formula  space group  system  lab value  theory  remark  result
cubic BaZrO₃  Pm-3m  spin-paired calculation  BaZrO3 (cubic perovskite, Pm-3m): band gap = 5.3 eV  r2SCAN meta-GGA  -  calculated bandgap 3.72 eV
orthorhombic Cs₃MoO₅  Ibam  -  -  r2SCAN+U  -  K0 24 GPa
tetragonal Sc₃SiSb  P4/nmm  -  -  r2SCAN meta-GGA  -  ΔEf -0.81 eV atom⁻¹
triclinic BaSr₂Fe₂N₄  P-1  -  -  r2SCAN meta-GGA  -  maximum local moment m_max 1.74 Bohr magnetons; μ_0M_s 0.00 T; min(E_non-FM) − EFM -252.9 meV per magnetic atom
monoclinic TiTaFeCoAs₂  P2₁/m  -  -  r2SCAN meta-GGA  -  shear modulus μ 85 GPa; modulus of elasticity in tension 221 GPa
Pd33Se4  Cmmm  -  -  r2SCAN+rVV10  the magnetic order is undecided  maximum local moment m_max 0.46 Bohr magnetons; μ_0M_s 0.17 T; unsigned degree of spin polarisation at EF 53 %; min(E_non-FM) − EFM 0.0 meV per magnetic atom
triclinic Sr₃LaRu₂Ta₂O₁₂  P-1  -  -  r2SCAN meta-GGA  the magnetic order is undecided  total magnetic moment per atom 0.05 Bohr magnetons per atom
Ge2Ru2O9  Cm  -  -  r2SCAN+rVV10  -  total magnetic moment per atom 0.00 Bohr magnetons per atom
tetragonal Mg₂Pt₄Si  P4/mmm  (0 0 1) surface  -  r2SCAN meta-GGA  -  surface energy per unit area 1.45 J/m²
CsGaSe₂-mC64  C2/c  -  -  r2SCAN meta-GGA  -  V/N 32.4 Å³/atom
orthorhombic Lu₂Mn₂B₇C  Pmc2₁  (1 0 4) surface  -  r2SCAN meta-GGA  -  surface energy per unit area 2.11 J/m²
monoclinic Cs₂Hg₂I₄Br₂·H₂O  Pc  (1 1 1) surface  -  r2SCAN+rVV10  -  surface energy per unit area 0.22 J/m²
monoclinic Sr₆Ga₂O₈(NH₂)F  C2  (0 1 1) surface  -  r2SCAN meta-GGA  -  surface energy per unit area 0.83 J/m²
monoclinic NaBi₃Se₅  C2/m  -  -  r2SCAN+rVV10  -  total magnetic moment per atom 0.00 Bohr magnetons per atom
triclinic Li₄HgCdSn₂S₈  P1  -  -  r2SCAN+rVV10  -  ΔEf -0.90 eV atom⁻¹
orthorhombic Sc₂ZrN₃  Immm  -  -  r2SCAN meta-GGA  -  total magnetic moment per atom 0.00 Bohr magnetons per atom